formula, system, theory, remark, result
"one Kr atom on free-standing monolayer h-BN with a 16-atom hole (four rings, fused as in pyrene) whose 10 rim atoms each carry one H", "the relaxed defect's two sides differ, and one is called the upper, in its physisorption well on the way in from above", HSE06-D3(BJ) on r2SCAN+rVV10 geometries, -, calculated Γ-point band gap (122-atom sheet supercell) 5.78 eV
one Ne atom on free-standing monolayer 1H-WS2 with a vacancy of one W and three of its S neighbours (cut from the upper face), at the saddle point for passage through the sheet, HSE06-D3(BJ) on r2SCAN+rVV10 geometries, "the defect has reconstructed, with an atom moved to another site", calculated Γ-point band gap (77-atom sheet supercell) 0.99 eV
"one S atom on free-standing monolayer h-BN with a 21.8° tilt boundary of pentagons and heptagons, with B-B bonds", "the relaxed defect's two sides differ, and one is called the upper, where it lands from above", r2SCAN+rVV10, bonds of the sheet break open; the gap may be that of the cell's other boundary, calculated Γ-point band gap (96-atom sheet supercell) 3.15 eV
"one S atom on free-standing monolayer 1H-WS2 with two S vacancies, one in each face and as close as they can be", where the atom lands, HSE06-D3(BJ) on r2SCAN+rVV10 geometries, -, calculated Γ-point band gap (79-atom sheet supercell) 1.93 eV